| compound | space group | system | method | remark | result |
|---|---|---|---|---|---|
| KFeF4 | I41/a | - | r²SCAN+U | - | total magnetic moment per atom 0.0 μB/atom |
| Cs2LiBr3 | I-4m2 | - | r²SCAN+rVV10 | - | average volume per atom 34 A^3/atom |
| MnFeGe4 | Cm | - | r²SCAN | - | D_calc 7.15 g/cm^3; cohesive energy 3.67 eV per atom; density of states at the Fermi energy 0.445 per eV per atom |
| MnH3P2O8 | P-1 | - | r²SCAN+U+rVV10 | the magnetic order is undecided | largest local moment 3.30 Bohr magnetons; saturation magnetic polarisation Js 0.30 T; ferromagnetic stabilization energy relative to the lowest competing magnetic order 0.0 meV per magnetic atom |
| SrMn(PO4)2 | P-3 | element: Li | r²SCAN+U | - | mean binding energy of lithium in the interstices 3.82 eV per atom; average Li intercalation voltage 3.82 V; volumetric strain ΔV/V0 due to filling with Li 10.0 %; incorporated Li content x (atoms/f.u.) 2; decomposition energy after filling with lithium (negative if stable) 4 meV/atom |
| MnSi2O5 | C2/c | - | HSE06 | - | theoretical band gap Eg 5.3 eV |
| Ba2Ca2As2O | I4/mmm | - | r²SCAN | - | average volume per atom 27 A^3/atom |
| Rb2CuTaS4 | Fddd | - | r²SCAN+rVV10 | - | enthalpy of formation -1.3 eV per atom |